Computed values

clean (100)-oriented TiN surface, reaction MoO2Cl2 → MoO2Cl* + Cl* at a full inhibitor layer of 1,3-dimethylimidazol-2-ylidene (bound by IMe → C5H7N2* + ½ H2; 3.4 per nm²), less one molecule per cell,, 1.78 nm² cell by optB88-vdW//r²SCAN+rVV10 (remark: not checked against measurements; its electronic state is in doubt) -> transition-state energy referenced to the reactants at infinite separation -3.38 eV, surface reaction barrier starting from the adsorbed state 0.98 eV, ΔETS, inhibited minus uninhibited surface, each at its best site 0.10 eV, energy change of reaction from isolated reactants to adsorbed products -3.63 eV
B4 OZn, (Hᵢ–Ag_Zn) defect complex, charge 0, atom: O with 1 H at 0.98 Å and 3 Zn at 2.03 to 2.05 Å, 1.0 Å from the defect by r²SCAN ΔSCF (remark: such values missed their lab check) -> O 1s binding energy shift with respect to the pristine bulk 1.72 eV, initial-state O 1s binding-energy shift with respect to the pristine crystal 1.23 eV, core-hole screening component of the oxygen 1s XPS chemical shift vs. the defect-free crystal 0.49 eV
a-In–Ga–Zn–O with cation ratio In:Ga:Zn = 5:1:3, O atom (bonded to 1 In, 1 Ga and 2 Zn; 2.69 Å from the defect) at interstitial H (charge -1; as a hydroxyl; nearest metals Zn at 2.4 Å, In at 2.6 Å, In at 2.7 Å, In at 2.7 Å and In at 2.8 Å) by r²SCAN (remark: such values missed their lab check; a learned potential made the glass; it may ionize in a larger cell; metals trap two of the electrons, and in HSE06 such forms are almost never as stable as charge +1) -> ¹⁷O quadrupole coupling C_Q (eQV_zz/h) 2.13 MHz, quadrupole asymmetry parameter η 0.35
copper substituted for silicon at the (011) twin boundary in MnP-structured NiSi, one solute atom per 0.66 nm² by GGA-PBEsol (remark: not checked against measurements) -> change in ideal work of separation per segregant atom, Rice-Wang thermodynamic model, segregant at its most favourable site on either fracture surface (negative if embrittling) -0.16 eV
B2 AlNi, Mg_Al by GGA-PBEsol (remark: not checked against measurements) -> isotropic elastic dipole (positive for lattice expansion) 3.4 eV
reaction Co(CO)* → Co* + CO* on Si-terminated CoSi2(111) precovered with 8.1 O per nm², 1.12 nm² cell by r²SCAN+rVV10//rev-vdW-DF2 (remark: this method puts whole depositions too far uphill; the surface itself rearranges; the layer rearranges into a lower form than its reference; an adsorbed state may be short-lived; the layer has a lower arrangement that the search missed; the search may have missed a lower arrangement of the layer; may include a further rebuilding of the surface) -> ΔE of reaction with adsorbates at infinite separation -0.03 eV
thermal ALD of Mo on Mo(110) from Mo(CO)6, then O2, then NH3, doses: 10 Pa for 2 s then 100 Pa for 10 s then 100 Pa for 10 s, with 5 s purges by a mean-field microkinetic model on RPBE//rev-vdW-DF2 (worse than guessing on published processes) (remark: this model missed its lab check; the model has no sink for the precursor's carbon, so any that stays limits growth; saturation is unsure, as dense layers rebuild the surface; unlimited, CVD-like growth from an endless supply of gas, with solid Mo4O11 favoured) -> net growth per cycle of molybdenum at a deposition temperature of 100 °C 480 atoms/nm²
dissociative ionization of gas-phase TaCl₂ by electron impact to give TaCl⁺ + Cl + 2e⁻ by CCSD(T)//ωB97X-D3(BJ) (remark: not checked against measurements; a ground state's spin is unsure) -> thermochemical threshold at 0 K 12.56 eV
normal Si-Si bond in the near-interface region of SiO₂ on (110)-oriented Si (model 2), 1.8 Å into the Si from interface 2, at a site bonded to 1 O + 3 Si by HSE (remark: one site in one model) -> net spin magnetic moment in charge state 0 0.00 Bohr magnetons, shortest Si–Si internuclear distance across the vacancy with defect charge q = 0 2.32 angstrom
bixbyite In₂O₃, (Oᵢ–Si_In) defect complex, charge +2, spin 1/2, on the In site with 6 O at a mean 2.19 Å, about C1 symmetry, nucleus: In with 6 O at 2.07 to 2.49 Å, 3.09 Å from the atom with the most spin by PBEsol on HSE06 geometries (remark: the sign means little, as η is near 1) -> quadrupolar coupling constant CQ of ¹¹⁵In -88.1 MHz
amorphous indium-zinc oxide (1:1 In:Zn), O atom (of a hydroxyl; neighbours Zn at 2.08 Å (which has 4 O), Zn at 2.08 Å (4 O), Zn at 2.23 Å (4 O); H at 0.971 Å; 0.97 Å from the defect) at interstitial H (charge +1; as a hydroxyl; nearest metals Zn at 2.5 Å, Zn at 2.6 Å, Zn at 2.6 Å, Zn at 2.7 Å and Zn at 2.7 Å), 1 eV broadening, energy scale calibrated to ZnO's measured peak by r²SCAN with a full core hole (remark: not checked against measurements; a learned potential made the glass; the structure isn't a minimum in HSE06; includes a lasting rearrangement of the glass) -> cross section at the 1st of 2 maxima in the O K-edge NEXAFS spectrum 1.71 Mb, σ_abs at O K-edge peak 2 of 2 0.56 Mb
[HfF₂(OH)₄]²⁻(aq), octahedral, singlet by ωB97M-V/SMD//B3LYP-D4 with no outer waters -> lowest Hf–F bond order (Wiberg) 0.54, greatest Wiberg index W(Hf–F) 0.55, lowest Hf–OH Wiberg bond index 0.64, greatest Wiberg bond index from Hf to a hydroxido ligand 0.67
clean Cu(111) single-crystal surface, ordered monolayer of the amine C4H11N (R-NH2 → RNH2*, R = butyl), 4.55 molecules per nm², 1 per cell by rev-vdW-DF2 (remark: this kind of calculation missed its lab check; such changes were mostly too negative) -> ΔWF upon coating -2.80 eV
gas-phase reaction ZnCl(NHEt) → ZnHCl + HN=CHMe by transition-state theory on PBE0-D3(BJ) (remark: not checked against measurements) -> log10 of the first-order rate coefficient at the high-pressure limit, in s⁻¹, at 200 °C -6.1, log10 of the first-order rate coefficient at the high-pressure limit, in s⁻¹, at 300 °C -2.8, log10 of the first-order rate coefficient at the high-pressure limit, in s⁻¹, at 400 °C -0.4
gas-phase adduct of HfCl₄ with H₂O₂ preceding protonolysis to Hf(OOH)Cl₃ and HCl, singlet by PW6B95-D3(BJ)//ωB97X-D3(BJ) (remark: not checked against measurements) -> ΔH(298 K) relative to separated reactants -57.4 kJ mol⁻¹
alpha-AlF₃, Cu_Al, with the pure elements as reservoirs by rev-vdW-DF2 with HSE06 band edges (remark: not checked against measurements) -> formation energy ΔEf with the Fermi level at the center of the bandgap 8.71 eV, favoured charge state with the Fermi energy at the middle of the band gap -1 e
cubic CSi (No. 216), C primary knock-on atom (PKA), bonded to 4 Si, 184-atom cell at 0 K, kicked along [-0.08 -1 -0.75], 33° from pointing at a bonded neighbour, on a line that passes 0.5 Å from the C atom 3.0 Å ahead by r²SCAN molecular dynamics -> max. KE of any other atom (E_PKA = 11.9 eV) 2.3 eV, max. KE of any other atom (E_PKA = 14.3 eV) 2.7 eV, max. KE of any other atom (E_PKA = 17.2 eV) 3.2 eV, max. KE of any other atom (E_PKA = 20.6 eV) 3.7 eV, max. KE of any other atom (E_PKA = 24.8 eV) 4.2 eV, max. KE of any other atom (E_PKA = 27.1 eV) 4.5 eV
PEt3 adsorbed on α-cristobalite SiO2(101) with 4.9 single silanols per nm², coverage 0.61 per nm², intact by r²SCAN+rVV10 -> Q_Bader(adsorbate), net 0.12 e, adsorbate-induced shift of the vacuum level -0.49 eV
clean (110) facet of W, MoF6 adsorbed, 1.13 nm² cell by rev-vdW-DF2//r²SCAN+rVV10 (remark: this method missed its lab check on desorption) -> molecular adsorption energy (negative if bound) -2.59 eV
hydroxylated m-ZrO₂(1̄11) surface (4.5 bridging OH/nm²), reaction Ru(tmm)(CO)3 → Ru(tmm)(CO)2* + CO (Ru(tmm)(CO)3 = tricarbonyl(trimethylenemethane)ruthenium) at a full inhibitor layer of trimethoxy(propyl)silane (bound by Si(nPr)(OMe)3 + H* → SiC5H13O2* + CH4O; 2.3 per nm²), less one molecule per cell,, 1.33 nm² cell, gas at 10 Pa by transition-state theory on rev-vdW-DF2//r²SCAN+rVV10 (remark: not checked against measurements; with estimated vibrations) -> log10 of the net turnover frequency in s⁻¹ at 150 °C, neglecting competing reactions -12.9, log10 of the net turnover frequency in s⁻¹ at 250 °C, neglecting competing reactions -10.5, log10 of the net turnover frequency in s⁻¹ at 350 °C, neglecting competing reactions -8.9
gaseous MoCpH⁻, sextet, anion of: (cyclopentadienyl)hydridomolybdenum by ωB97X-D3(BJ) -> Mo partial atomic charge (Hirshfeld) -0.16 e, Hirshfeld (stockholder) charge of coordinated cyclopentadienyl -0.56 e, charge from Hirshfeld population analysis on the lone H bound to the central Mo -0.28 e, Hirshfeld atomic spin population of molybdenum 4.52, total Hirshfeld spin population of the C5H5 fragment 0.43, net Hirshfeld spin population at the lone H ligand of the central Mo 0.06
β-N₄Si₃, Feᵢ, charge +1, 3 unpaired electrons by r²SCAN -> smallest eigenvalue of the on-site force-constant matrix of Fe 3.7 eV/Å², middle eigenvalue of the on-site force-constant matrix of Fe 4.0 eV/Å², maximum principal value of the onsite force-constant tensor Φii of the iron atom 4.0 eV/Å²
a-SiO₂/a-InGaZnO₄ interface with a nearby oxygen vacancy, 3.1 Å into the amorphous InGaZnO4 from interface 2 by TASK (remark: one site in one model; a metastable level in HSE06; the glass itself may hold the carrier; a lower structure may be missing; the same calculation in HSE06 missed its lab check) -> Et − Ev (+2/+1), a-InGaZnO₄ 1.53 eV
a-InGaZnO₄ obtained at a quenching rate of 270 K ps⁻¹, In atom (bonded to 6 O at 2.12 to 2.46 Å), defect-free, quenched sample 6 by HSE06 on r²SCAN geometries (remark: such values missed their lab check, which had only other elements; a learned potential made the glass) -> C_Q(¹¹⁵In) 238 MHz